Simulation summary

We ran r2SCAN on rhombohedral zirconium tantalum carbide (Zr3Ta2C5) (space group R-3m) and found that its calculated fundamental gap including spin–orbit effects is 0.00 eV. When a (100) slab of triclinic strontium vanadium oxide (Sr2V2O7) (space group P-1) (O termination above O and O, from the bulk band edges) is calculated with r2SCAN, the E_vac − E_VBM is 6.76 eV.